Calculations on trichloro(cyclopentadienyl)hafnium adsorbed on a full inhibitor layer of acetic acid (bound by AcOH + NH2* → C2H3O2* + NH3; 4.3 per nm²) on NH<sub>2</sub>/NH-terminated amorphous Si<sub>3</sub>N<sub>4</sub> (4.3 NH<sub>2</sub>/nm², 4.3 NH/nm²) (A = 1.16 nm², P = 10 Pa) with transition-state theory on ωB97M-V//r²SCAN+rVV10 (remark: not checked against measurements; one patch of a glass that a learned potential made; the slab has a lower form; with estimated vibrations) yield a log10(equilibrium coverage) of the molecularly adsorbed species at 250 °C, as a fraction of sites and with reactions neglected of -4.7.
With transition-state theory on r²SCAN+rVV10, we obtain for MoOCl4 adsorbed on bare TiN(100) (1.16 nm² cell, gas at 10 Pa) (remark: not checked against measurements; the adsorbed molecule has a nearly broken bond) a log10(equilibrium coverage) of the molecularly adsorbed species at 250 °C, as a fraction of sites and with reactions neglected of 0.0.
With transition-state theory on optB88-vdW//r²SCAN+rVV10, we obtain for MoCl5 adsorbed on a full inhibitor layer of acetic acid (bound by AcOH + OH* → C2H3O2* + H2O; 5.4 per nm²) on amorphous Al<sub>2</sub>O<sub>3</sub> with 7.2 OH/nm² (A = 1.11 nm², P = 10 Pa) (remark: not checked against measurements; one patch of a glass that a learned potential made; the reference layer relaxed to a lower form; the slab has a lower form; with estimated vibrations) a log10(equilibrium coverage) of the molecularly adsorbed species at 400 °C, as a fraction of sites and with reactions neglected of -6.8.
Calculations on TiCl4 adsorbed on a full inhibitor layer of bis(dimethylamino)dimethylsilane (bound by SiMe2(NMe2)2 → SiC6H17N2* + ½ H2; 1.9 per nm²) on bare ruthenium(0001) (A = 1.57 nm², P = 10 Pa) with transition-state theory on optB88-vdW//r²SCAN+rVV10 (remark: not checked against measurements; it binds more strongly between the inhibitors; the adsorbed precursor is ionized, so this holds only at about one per cell; with estimated vibrations) yield a log10(equilibrium coverage) of the molecularly adsorbed species at 250 °C, as a fraction of sites and with reactions neglected of -3.4.
Calculations on pentakis(dimethylamido)tantalum adsorbed on a full inhibitor layer of acetic acid (bound by AcOH → C2H3O2* + ½ H2; 7.4 per nm²), less one molecule per cell, on bare tungsten(110) (A = 1.48 nm², P = 10 Pa) with transition-state theory on rev-vdW-DF2//r²SCAN+rVV10 (remark: not checked against measurements; with estimated vibrations) yield a log10(equilibrium coverage) of the molecularly adsorbed species at 250 °C, as a fraction of sites and with reactions neglected of -11.8.
Calculations on MoO2Cl2 adsorbed on hydroxylated m-HfO<sub>2</sub>(-111) (2.3 terminal OH/nm², 2.3 bridging OH/nm²) (A = 1.31 nm², P = 10 Pa) with transition-state theory on HSE06-D3(BJ)//r²SCAN+rVV10 (remark: not checked against measurements) yield a log10(equilibrium coverage) of the molecularly adsorbed species at 250 °C, as a fraction of sites and with reactions neglected of 0.0.
With transition-state theory on rev-vdW-DF2//r²SCAN+rVV10, we obtain for MoOF4 adsorbed on a full inhibitor layer of acetic acid (bound by AcOH + OH* → C2H3O2* + H2O; 3.4 per nm²), less one molecule per cell, on amorphous SiO2 with 4.1 OH per nm² (1.45 nm² cell, gas at 10 Pa) (remark: not checked against measurements; one patch of a glass that a learned potential made; the slab has a lower form; with estimated vibrations) a log10(equilibrium coverage) of the molecularly adsorbed species at 400 °C, as a fraction of sites and with reactions neglected of -7.6.
With transition-state theory on optB88-vdW//r²SCAN+rVV10, we obtain for imidazole adsorbed on bare copper(111) (A = 0.88 nm², P = 10 Pa) (remark: not checked against measurements) a log10(equilibrium coverage) of the molecularly adsorbed species at 250 °C, as a fraction of sites and with reactions neglected of -4.8.
Calculations on HfCl4 adsorbed on a full inhibitor layer of (dimethylamino)trimethylsilane (bound by SiMe3(NMe2) → SiC5H14N* + ½ H2; 2.0 per nm²) on bare molybdenum(110) (A = 1.54 nm², P = 10 Pa) with transition-state theory on r²SCAN+rVV10 (remark: not checked against measurements; it binds more strongly between the inhibitors; with estimated vibrations) yield a log10(equilibrium coverage) of the molecularly adsorbed species at 250 °C, as a fraction of sites and with reactions neglected of -9.0.